First-principles data

A (110) film of LaCu2 (about 13 Å thick, with Au for the outermost Cu) was studied in DFT-HSE06, where its work function equals 3.32 eV.
A neutral Al-on-Ni antisite in Ir2CoNiAl4 (P4/mmm) (32-atom cell) was studied in HISS, where its density of states within about 0.4 eV of the Fermi level equals 0.199 states/eV per atom, its spin polarisation near the Fermi level equals 30.26 %, its net spin moment of the cell equals 4.157 μB and its largest spin moment on one atom equals 1.514 μB.